Q: What does PBEsol ΔSCF on r²SCAN+rVV10 geometries give for a C atom (bonded to 3 H and Al) of intact adsorbed AlMe2(OiPr) on bare (1̄11) surface of monoclinic HfO₂ (at a coverage of 0.76/nm²) (remark: its lab check passed, but had no case like this)?
A: The core-level C 1s binding energy (from the vacuum level of the adsorbate-free surface, calibrated to one measured line) is 288.59 eV.

Q: What does HSE06 ΔSCF on r²SCAN+rVV10 geometries give for a C atom (in a molecule with no bond to the surface; bonded to 3 H and N; one of 4 alike) of intact adsorbed Hf(NEtMe)4 on SiO₂(101) (α-cristobalite, OSiMe3: 2.4 nm⁻², OH: 2.4 nm⁻²) (at a coverage of 0.61/nm²) (remark: its lab check passed, but had no case like this; one of several forms of this termination)?
A: The core-level C 1s binding energy (from the vacuum level of the adsorbate-free surface, calibrated to one measured line) is 289.95 eV.

Q: What does r²SCAN ΔSCF on r²SCAN+rVV10 geometries give for a C atom (bonded to 3 H and B; C-B 1.61 Å) of intact adsorbed BMe3 on clean α-Al₂O₃(0001) slab (at a coverage of 0.73/nm²) (remark: its lab check passed, but had no case like this)?
A: The core-level C 1s binding energy (from the vacuum level of the adsorbate-free surface, calibrated to one measured line) is 289.21 eV.